Simulation summary

Formula, Space group, Case, Theory, E_vac − E_CBM [eV]
GeSi2N4, P21/m, "(010) surface, 7.4 Å film", PBE, 4.7
orthorhombic indium aluminum nitride InAlN2, Pmn21, "(100) surface plane, 4.9 Å thin film", LDA, 4.8